{"compound": "KLuO₂", "space_group": "R3̄m, #166", "method": "r2SCAN", "average on-site IFC (K) [N/m]": 57, "average on-site IFC (Lu) [N/m]": 240, "average on-site IFC (O) [N/m]": 142}
{"compound": "RbMoO(PO₄)Cl", "space_group": "P4/nmm, #129", "method": "HSE06", "electronic contribution to the dielectric constant": 2.82, "refractive index": 1.68, "refractive index anisotropy (Δn)": 0.064, "normal-incidence reflectance below the band gap": 0.064, "clamped-ion polarisability [Å³ per formula unit]": 14.3}
{"compound": "Y₃GaS₆", "space_group": "Cmc2₁, #36", "method": "r2SCAN", "remark": "without LO-TO splitting", "highest phonon wavenumber at q = 0 (without LO–TO splitting) [cm⁻¹]": 374}
{"compound": "Sr2Ca(BO3)2", "space_group": "C2/m", "method": "r2SCAN", "u_rms(Sr) along a at 298 K [Å]": 0.075, "rms displacement of Sr along the b axis at 298 K [Å]": 0.094, "rms displacement of Sr along c at 298 K [Å]": 0.094, "u_rms(Ca) along a at 298 K [Å]": 0.076, "rms displacement of Ca along the b axis at 298 K [Å]": 0.076, "rms displacement of Ca along c at 298 K [Å]": 0.079}